Computed values

tetragonal K5Sr2P3 in I4/mmm, No. 139; DFT-PBE; hole mass (harmonic mean over directions) 0.631 m_e; shear modulus (Hill average) 11.66 GPa; Young's modulus (Hill average) 29.23 GPa; elastic constant C11 36.07 GPa; elastic constant C12 17.60 GPa; elastic constant C13 9.88 GPa
orthorhombic BN (boron nitride) in Fmm2, No. 42; non-SCC DFTB+LJ (tight binding); hole mass (harmonic mean over directions) 1.002 m_e
monoclinic Sc2TiSiO7 in Cm, No. 8; DFT-PBEsol (remark: doubtful); hole mass (harmonic mean over directions) 4.769 m_e
monoclinic InGaAl4P4As2 in C2, No. 5; DFT-PBEsol; hole mass (harmonic mean over directions) 0.261 m_e; shear modulus (Hill average) 41.39 GPa; Young's modulus (Hill average) 105.5 GPa; highest zone-centre vibration of the computed cell 420.5 cm⁻¹; energy of mixing from GaAl2P2As and InAl2P2As in the Imm2 structure 0.872 meV/atom; Poisson's ratio (Hill average) 0.275
ZnSiN2 in R3m; GLLB-SC; hole mass (harmonic mean over directions) 0.736 m_e
InGa2Al2As5 in Cm; PBE+D3(BJ); hole mass (harmonic mean over directions) 0.101 m_e
cubic CsK3Cl4 in Im-3m, No. 229; DFT-r2SCAN; hole mass (harmonic mean over directions) 1.657 m_e; energy of mixing from CsCl and KCl in the Pm-3m structure 34.72 meV/atom
orthorhombic ScTaO4 (scandium orthotantalate) in Cmc2_1, No. 36; DFT-PBE (remark: doubtful); hole mass (harmonic mean over directions) 1.482 m_e
Mo4Te3SSe4, sheet; DFT-r2SCAN; hole mass (harmonic mean over directions) 0.643 m_e; energy of mixing from MoSSe and MoTeSe as such sheets 6.369 meV/atom
orthorhombic Hf2ZrSnO8 in Pmmm, No. 47; r²SCAN+rVV10; hole mass (harmonic mean over directions) 1.787 m_e
rhombohedral BiSbTe3 in R3m, No. 160, 2D sheet, 1L; SCAN; hole mass (harmonic mean over directions) 0.343 m_e
HfSnSe4 in C2/m, sheet, 2 layers; PBE+D3(BJ); hole mass (harmonic mean over directions) 0.257 m_e